r2SCAN meta-GGA run on CuAgTl₂S₂ in Pccm finished: density = 7.87 g/cm³, energy above competing phases = 37 meV/atom, cohesive energy = 3.10 eV/atom
r2SCAN meta-GGA run on VCsTeO₆ in C2 finished: density = 5.29 g/cm³, energy above competing phases = 14 meV/atom, cohesive energy = 4.62 eV/atom
r2SCAN meta-GGA run on SrTl₂S₂ in R-3m finished: density = 6.17 g/cm³, energy above competing phases = 1 meV/atom, cohesive energy = 3.62 eV/atom
r2SCAN meta-GGA run on SnIrHf in F-43m finished: density = 12.81 g/cm³, cohesive energy = 6.38 eV/atom, states at Fermi level = 1.176 per eV per atom
DFT (PBEsol) run on KSc3Bi2Te2 in R-3m finished: density = 6.09 g/cm³, states at Fermi level = 0.19 per eV per atom
r2SCAN meta-GGA run on cubic RbCdF3 in Pm-3m finished: density = 4.92 g/cm³, energy above competing phases = -13 meV/atom, cohesive energy = 3.60 eV/atom; vs experimental value: density = 4.971 g/cm³ (perovskite (cubic), 298 K, X-ray)
r2SCAN meta-GGA run on HgLi₂Na₆ in P4/nmm finished: density = 2.15 g/cm³, energy above competing phases = 19 meV/atom, cohesive energy = 1.21 eV/atom, states at Fermi level = 0.41 per eV per atom
r2SCAN meta-GGA run on SnGa₂CsGe₃Te₂ in Amm2 finished: density = 5.25 g/cm³, energy above competing phases = 63 meV/atom, cohesive energy = 3.21 eV/atom, states at Fermi level = 0.20 per eV per atom
r2SCAN meta-GGA run on ThPbSe in Cmcm finished: density = 10.08 g/cm³, energy above competing phases = 150 meV/atom, cohesive energy = 4.88 eV/atom, states at Fermi level = 0.24 per eV per atom
r2SCAN meta-GGA run on Li5S2Cl in Imm2 finished: density = 1.61 g/cm³, cohesive energy = 3.49 eV/atom
r2SCAN meta-GGA run on Li2UO4 in C2/m finished: density = 5.96 g/cm³, energy above competing phases = 21 meV/atom, cohesive energy = 5.75 eV/atom
r2SCAN meta-GGA run on antifluorite magnesium methanide finished: density = 2.53 g/cm³, energy above competing phases = 161 meV/atom, cohesive energy = 3.52 eV/atom; vs experimental value: density = 2.503 g/cm³ (cubic)
DFT (PBE) run on AgTcZr₂ in P4/mmm finished: density = 8.39 g/cm³, energy above competing phases = -17 meV/atom, cohesive energy = 5.72 eV/atom, states at Fermi level = 1.02 per eV per atom
r2SCAN meta-GGA run on LaB2N3 in P-62m finished: density = 4.88 g/cm³, energy above competing phases = 16 meV/atom, cohesive energy = 6.60 eV/atom
r²SCAN+rVV10 run on SbTe₂ in P-3m1 finished: density = 6.57 g/cm³, energy above competing phases = 64 meV/atom, cohesive energy = 2.64 eV/atom, states at Fermi level = 0.68 per eV per atom
DFT (PBEsol) run on sodium auride in R-3m finished: density = 8.65 g/cm³, states at Fermi level = 0.29 per eV per atom
r2SCAN meta-GGA run on SnPtS in Pmn2₁ finished: density = 9.49 g/cm³, energy above competing phases = 20 meV/atom, cohesive energy = 4.61 eV/atom; vs experimental value: SnPtS (orthorhombic): density = 10.06 g/cm³ (X-ray density)
r2SCAN meta-GGA run on Ga₂Ag₇Ca₃ in R-3m finished: density = 6.73 g/cm³, energy above competing phases = 66 meV/atom, cohesive energy = 2.92 eV/atom, states at Fermi level = 0.44 per eV per atom
r2SCAN meta-GGA run on GaRaGeH in P3m1 finished: density = 6.75 g/cm³, energy above competing phases = -10 meV/atom, cohesive energy = 3.15 eV/atom
r2SCAN meta-GGA run on Sr2ThMn2As4 in R-3m finished: density = 5.77 g/cm³, energy above competing phases = 2 meV/atom, cohesive energy = 4.29 eV/atom
r²SCAN+D3 run on BiSrO₂Cl in Cmcm finished: density = 6.17 g/cm³, energy above competing phases = -55 meV/atom
r2SCAN meta-GGA run on Mo₂Hg₂O₇ in P-1 finished: density = 6.32 g/cm³, energy above competing phases = 41 meV/atom, cohesive energy = 4.51 eV/atom
DFT (PBEsol) run on lithium aluminum hexafluoride in C2 finished: density = 2.77 g/cm³
r²SCAN+rVV10 run on lead bromoiodide in Pnma finished: density = 7.00 g/cm³, cohesive energy = 2.90 eV/atom
r2SCAN meta-GGA run on Ga₂Tc₃Zr in P-3m1 finished: density = 9.50 g/cm³, cohesive energy = 5.26 eV/atom, states at Fermi level = 0.778 per eV per atom
r²SCAN+rVV10 run on ZnCsSb in P6₃/mmc finished: density = 4.97 g/cm³, cohesive energy = 2.26 eV/atom
r²SCAN+rVV10 run on ThGeSe in Imm2 finished: density = 8.84 g/cm³, cohesive energy = 5.84 eV/atom, states at Fermi level = 0.158 per eV per atom; vs experimental value: ThGeSe (P4/nmm): density = 8.75 g/cm³ (experimental density)
r²SCAN+rVV10 run on AlZnTl₂Te₅ in Imm2 finished: density = 6.55 g/cm³, cohesive energy = 2.87 eV/atom, states at Fermi level = 0.107 per eV per atom
r²SCAN+rVV10 run on BiHgLi₆ in P-6m2 finished: density = 4.62 g/cm³, energy above competing phases = 71 meV/atom, cohesive energy = 2.00 eV/atom, states at Fermi level = 0.22 per eV per atom
r²SCAN+rVV10 run on BaSrNH in R3m finished: density = 4.72 g/cm³, energy above competing phases = 13 meV/atom, cohesive energy = 3.58 eV/atom
r2SCAN meta-GGA run on TcTi₂B₂ in Cmmm finished: density = 6.43 g/cm³, energy above competing phases = 42 meV/atom, cohesive energy = 6.48 eV/atom, states at Fermi level = 0.49 per eV per atom
r²SCAN+rVV10 run on Cu₂Ca₂Br in P6₃/mmc finished: density = 4.05 g/cm³, energy above competing phases = -7 meV/atom, cohesive energy = 3.59 eV/atom, states at Fermi level = 0.38 per eV per atom